r2SCAN molecular dynamics run on surface obtained by adding 13.5 F atoms per nm² to pristine Si(100) with tilted dimers in p(2×2) order, one impact of a neutral 25 eV Xe atom, incident along the normal, on a line that passes 0.72 Å from F 1.0 Å above the top and 1.81 Å from Si 0.2 Å below the top, slab at 0 K (remark: not checked against measurements; one trajectory, not a mean) finished: angle of reflection θ_r of Xe relative to the normal = 13 deg, deflection angle of the reflected Xe from its incoming direction = 167 deg